First-principles data

1. bare Ir(111) slab, reaction MoOCl4 → MoOCl3* + Cl*, 1.02 nm² cell: rev-vdW-DF2//r²SCAN+rVV10 (remark: not checked against measurements; other bonds change too) energy change of reaction from isolated reactants to adsorbed products -2.90 eV
2. acetic acid adsorbed on AlN(0001), with NH2 on three in four of the top Al atoms and NH3 on the rest, coverage 1.00 per nm², reacted: split into C2H3O2 (unbound) and H (on N), 1 O-H bond opened: rev-vdW-DF2//r²SCAN+rVV10 (remark: not checked against measurements; the slab has an unscreened polarization field; other products may be lower) energy of reactive adsorption from the gas phase, negative for exothermic adsorption -0.80 eV
3. Si0.5Ge0.5(100)-(2×1):H (1 H per dimer atom), reaction Ge-H* + BuSH → Ge-SBu* + H2 (BuSH = butanethiol), 1.22 nm² cell, gas at 10 Pa: transition-state theory on r²SCAN+rVV10 (remark: this method missed its lab check on sticking probabilities; one random arrangement of the alloy; with estimated vibrations) log10(net TOF / s⁻¹) at 150 °C, without competing reactions -17.5, log10(net TOF / s⁻¹) at 250 °C, without competing reactions -14.3, log10(net TOF / s⁻¹) at 350 °C, without competing reactions -12.2, log10(net TOF / s⁻¹) at 450 °C, without competing reactions -10.6
4. neutral Al atom interacting with a neutral Nb atom in vacuum, lowest electronic state found, spin-unrestricted: scalar-relativistic LDA (remark: unlike r2SCAN's) net number of unpaired spins at a separation of 2 Å 4
5. adsorbed hydrogen atom on Si-terminated TiSi2(111) (C54 phase) in the presence of 8.8 preadsorbed Si atoms per nm², 1.36 nm² cell: rev-vdW-DF2 (remark: this method missed its lab check on clean surfaces) formation energy relative to H2(g) -0.21 eV, change in adsorption energy relative to the clean surface (positive = weaker binding) 0.05 eV
6. rutile TiO2, vacancy on the O sublattice, charge +1, spin 1/2, about Cs symmetry, nucleus: O with 3 Ti at 1.87 to 1.99 Å, 1.99 Å from the atom with the most spin: DD-PBE0 on HSE06 geometries (remark: the defect's images may have set the spin's place; its structure isn't quite that of the measured centre; the sign means little, as η is near 1) oxygen-17 quadrupole coupling constant (QCC) 1.05 MHz
7. monoclinic (P21/c) Hf0.5Zr0.5O2 with La on 3.12% and Y on 3.12% of cation sites and compensating vacancies on 1.56% of O sites, stress-free, one quasi-random Hf15Zr15LaYO63 cell: DFT (PBEsol) (remark: not checked against measurements) E − E_Pca2_1 -37.2 meV per formula unit
8. [Zn(SO4)(H2O)5] = [Zn(SO4)(OH)(H2O)4]⁻ + H⁺ in aqueous solution, ligand, in any protonation state: sulfate: r²SCAN-D4/SMD//B3LYP-D4 with no outer waters and a literature proton hydration energy (remark: the same calculation in ωB97M-V/SMD missed its lab check; the method's mean absolute error on like measurements is 4.0 log units) dissociation constant (pKa, 25 °C) 11.7